DFT results

We ran HSE06 (partly with r2SCAN force constants) + T-matrix and Boltzmann transport on B substituting for As (B_As) in zinc-blende gallium monoarsenide (N_defect = 1e20 cm^-3, charge state -2, free-carrier scattering omitted) (remark: the same calculation in r2SCAN missed its lab check on dopants that give free carriers; the defect's scattering is probably a little low) and found that its mean phonon-defect scattering rate from the force-constant change alone (0.5 THz) is 0.0031 ns⁻¹, its mean phonon-defect scattering rate from the force-constant change alone (1 THz) is 0.074 ns⁻¹, its mean phonon-defect scattering rate from the force-constant change alone (1.5 THz) is 0.65 ns⁻¹, its mean phonon-defect scattering rate from the force-constant change alone (2 THz) is 6.5 ns⁻¹, its mean phonon-defect scattering rate from the force-constant change alone (3 THz) is 38 ns⁻¹ and its mean phonon-defect scattering rate from the force-constant change alone (4 THz) is 2.8 ns⁻¹.

We ran scalar-relativistic r2SCAN on a neutral Re atom interacting with a neutral Pb atom in vacuum (lowest electronic state identified) and found that its highest occupied orbital energy (1 Å apart) is -5.73 eV, its highest occupied orbital energy (1.1 Å apart) is -5.76 eV, its highest occupied orbital energy (1.2 Å apart) is -5.61 eV, its highest occupied orbital energy (1.3 Å apart) is -5.42 eV, its highest occupied orbital energy (1.4 Å apart) is -4.94 eV and its highest occupied orbital energy (1.5 Å apart) is -4.77 eV.

When Si on Nb's site in NbSi2 (P6222) is calculated with RPBE + dilute-defect thermodynamics (remark: not checked against measurements), the effective (Arrhenius) formation energy at 300 °C (stoichiometric crystal) is 3.08 eV, the effective (Arrhenius) formation energy at 300 °C (0.2 at.% excess Nb) is 6.34 eV and the effective (Arrhenius) formation energy at 300 °C (0.2 at.% excess Si) is -0.01 eV.

We ran r2SCAN on an O atom (neighbours In at 2.09 Å (which has 5 O), In at 2.13 Å (6 O), In at 2.27 Å (6 O), Zn at 2.30 Å (5 O)) in amorphous indium zinc oxide with an atomic In:Zn ratio of 1:2 (quenched structure 2, no defects) (remark: not checked against measurements; a learned potential made the glass) and found that its initial-state O 1s binding-energy shift (relative to its element's mean in the defect-free film) is 0.12 eV.

When the reaction P-O + HF → P-F + H-O of one molecule with one P-O bond in phosphosilicate glass with one P to eight Si (modelled as Si32P4O74) (at one 1.56 Å bond picked as typical, with the attacked P bonded to 4 O, and the leaving O to 1 P and 1 Si at an angle of 143° to the bond) is calculated with PBE0-D3(BJ) on r2SCAN+rVV10 geometries (remark: the glass is a bond-switching model), the calculated gap of the cell at Γ (before the molecule comes) is 7.85 eV, the calculated gap of the cell at Γ (with the molecule beside it, before it reacts) is 7.89 eV and the calculated gap of the cell at Γ (in the product) is 7.86 eV.

We ran r2SCAN+rVV10 on Pca2₁ ZrO2 with 6.25% La on cation sites, compensated by vacancies on 1.56% of O sites ((001) film, in-plane biaxial strain -3%, a single quasi-random Zr30La2O63 configuration) and found that its mean Born effective charge of La is 4.36 e, its mean Born effective charge of Zr is 5.36 e and its mean Born effective charge of O is -2.69 e.

We ran PBEsol on lithium- and gallium-codoped wurtzite ZnO, with 8.33% and 8.33% of cation sites occupied, respectively (cell and ions relaxed to zero stress, single Zn40Li4Ga4O48 SQS cell) (remark: not checked against measurements) and found that its lattice constant a is 3.222 Å and its lattice constant c is 5.180 Å.

We ran scalar-relativistic Hartree-Fock on a neutral Pd atom interacting with a neutral Pb atom in vacuum (lowest-energy state found, separate α and β spatial orbitals) (remark: unlike r2SCAN's) and found that its net number of unpaired spins (0.6 Å apart) is 2, its net number of unpaired spins (1.8 Å apart) is 2, its net number of unpaired spins (2 Å apart) is 2, its net number of unpaired spins (2.2 Å apart) is 2 and its net number of unpaired spins (2.4 Å apart) is 2.

We ran r2SCAN on an O atom (bonded to 3 Ga at 1.83 to 1.93 Å) in amorphous gallium zinc oxide with an atomic Ga:Zn ratio of 5:1 (quenched structure 1, no defects) (remark: such values missed their lab check; a learned potential made the glass) and found that its quadrupole coupling C_Q of ¹⁷O is 6.92 MHz and its field-gradient asymmetry η is 0.25.

When vanadium substituting for Si in 3C-carborundum is calculated with r2SCAN, the unpaired electrons (charge +1) is 0.0 and the unpaired electrons (charge 0) is 1.

We ran PBEsol + transition-state theory with r2SCAN vibrations on complex of one Al atom on an Au site and one Au vacancy in cubic gold dialuminide (Fm-3m) (remark: the same calculation in r2SCAN missed its lab check on diffusion in compounds) and found that its log10 of the defect's own diffusion coefficient in cm²/s at 300 °C is -15.4.

When polar orthorhombic (Pca21) HfO2 with Al on 6.25% of the cation sites and compensating vacancies on 1.56% of the O sites ((111) film at +2% biaxial strain, one quasi-random Hf30Al2O63 cell, uniform polarization reversal through the tetragonal structure) is calculated with r2SCAN+rVV10 (remark: the tetragonal structure is distorted), the volume per cation site (at the transition state) is 33.53 Å³ and the calculated band gap (at the transition state) is 4.36 eV.

We ran LAK on r2SCAN geometries on an O atom (bonded to 2 In, 1 Ga and 1 Zn at 1.89 to 2.30 Å) in a-In–Ga–Zn–O with cation ratio In:Ga:Zn = 2:2:1 (quenched structure 5, no defects) (remark: such values missed their lab check; a learned potential made the glass; the sign means little, as η is near 1) and found that its quadrupole coupling C_Q of ¹⁷O is 2.27 MHz.

We ran PBEsol ΔSCF on r2SCAN+rVV10 geometries on a C atom (in C6H14NSi; bonded to 3 H and Si; one of 2 alike) of the adsorbed product of the step O-H* + SiMe3(NC4H8) → O-SiMe2(NC4H8)* + CH4 on (101) face of alpha-cristobalite SiO2 carrying 4.9 hydroxyls per square nanometre as single silanols (adsorption density 0.61 nm⁻²) (remark: its lab check passed, but had no case like this; the product may have lower forms) and found that its core-level C 1s binding energy (from the vacuum level of the adsorbate-free surface, calibrated to one measured line) is 289.94 eV.

When reacted AlMe2Cl (split into CH3AlCl (on Rh) and CH3 (on Rh)) on bare (111)-oriented rhodium surface (adsorption density 1.01 nm⁻²) is calculated with r2SCAN on r2SCAN+rVV10 geometries (remark: other products may be lower), the work function with the adsorbate is 4.84 eV.

When Mo(cyclo[CCHCHCHCH])Cp adsorbed on Mo(111) is calculated with rev-vdW-DF2, the net Bader charge on the adsorbate is -1.25 e, the work function change on adsorption (one adsorbate per 1.55 nm²) is -0.32 eV and the highest harmonic wavenumber of the adsorbate is 3110 cm-1.

We ran harmonic transition-state theory on r2SCAN+rVV10//rev-vdW-DF2 on the loss of one H atom from adsorbed CHNH to the Co/Si-terminated CoSi(100) surface, leaving CNH* and H* (remark: the same calculation in rev-vdW-DF2 missed its lab check on barriers; the slab's lower magnetic state isn't used) and found that its log10 of the forward rate constant in s⁻¹ (200 °C) is 5.9, its log10 of the forward rate constant in s⁻¹ (300 °C) is 7.5, its log10 of the forward rate constant in s⁻¹ (400 °C) is 8.6 and its log10 of the backward rate constant in s⁻¹ (300 °C, per site at unit coverages) is 6.7.

When an ordered monolayer of the phosphonic acid C6H7O3P (R-PO(OH)2 → RPO3H* + ½ H2, R = phenyl) on unfunctionalized TiN(100) (packing density 3.74 molecules/nm², 1 per supercell) is calculated with rev-vdW-DF2 (remark: this kind of calculation missed its lab check), the monolayer thickness (from the uncoated surface's top atom to the molecules', not counting H) is 6.6 Å.

When the reaction O-H* + O-Sn(NMe2)3* → (O)2Sn(NMe2)2* + HNMe2 (later ligand exchange; following O-H* + Sn(NMe2)4 → O-Sn(NMe2)3* + HNMe2; the grafted Sn is bonded to one O and one OH of the surface) on hydroxylated rutile-SnO2(110) carrying 4.7 terminal OH nm⁻² and 4.7 bridging OH nm⁻² (in-plane supercell area 1.29 nm²) is calculated with RPBE//r2SCAN+rVV10 (remark: not checked against measurements; sensitive to the slab's thickness), the reaction energy (to the separated products, at the best site found) is -0.62 eV.

We ran r2SCAN+rVV10 on a regular Al-O bond near the interface of amorphous Al2O3 on amorphous InGaZn4O7 (2.9 Å into the amorphous Al2O3 from interface 1, total charge 0, reaction: Al-O + H2O → Al-OH + H-O) (remark: one path at one site in one model; the bonds that change differ from those named; not checked against measurements) and found that its reaction energy (final less initial state) is 0.45 eV.

We ran HSE06 on r2SCAN+rVV10 geometries on Pca2₁ Hf0.5Zr0.5O2 with 6.25% Y on cation sites, compensated by vacancies on 1.56% of O sites (in-plane lattice fixed to the polar phase's (111) plane at +1% biaxial strain, most stable orientation of this phase, one Hf15Zr15Y2O63 special quasirandom structure) (remark: not checked against measurements) and found that its highest filled level relative to the polar Pca21 film's (aligned at the anions) is 0.00 eV and its lowest empty level relative to the polar Pca21 film's (aligned at the anions) is 0.00 eV.

We ran PBEsol + Boltzmann transport with a constant mean free path on ε-HfH2 (I4/mmm) (r2SCAN structure) (remark: the same calculation in r2SCAN missed its lab check) and found that its ordinary weak-field Hall coefficient at 295 K (negative if electron-like) (field along a) is -1.77 ×10⁻¹⁰ m³/C, its ordinary weak-field Hall coefficient at 295 K (negative if electron-like) (field along c) is -8.06 ×10⁻¹⁰ m³/C and its ordinary weak-field Hall coefficient at 295 K (negative if electron-like) (averaged over directions) is -3.87 ×10⁻¹⁰ m³/C.

When a Ga atom (with a share of the trapped electrons; neighbours O at 1.86, 1.87 and 1.90 Å; nearest metal Ga at 2.37 Å; 4.18 Å from the defect) at interstitial H (charge -1; as a hydroxyl; nearest metals Ga at 2.3 Å, Ga at 2.6 Å, In at 2.9 Å, Ga at 2.9 Å and Zn at 3.0 Å) in amorphous phase of InGaZnO4 (270 K/ps quench) is calculated with HSE06 ΔSCF on r2SCAN geometries (remark: not checked against measurements; a learned potential made the glass; metals trap two of the electrons, and in HSE06 such forms are almost never as stable as charge +1; includes a lasting rearrangement of the glass; without the cell's charged background, about 0.2 eV higher per unit of positive charge), the core-level Ga 2p binding-energy shift (relative to its element's mean in the defect-free film) is -0.49 eV.

We ran r2SCAN on slip by 1/6[11-2] on (111) in AlAs (F-43m) (in the glide set) (remark: not checked against measurements) and found that its unstable stacking fault energy (relaxed only along the normal) is 1344 mJ/m², its fraction of the slip at the energy's maximum (relaxed only along the normal) is 0.5, its greatest restoring stress (relaxed only along the normal) is 18.87 GPa and its fault energy after the whole slip (relaxed only along the normal) is 26.7 mJ/m².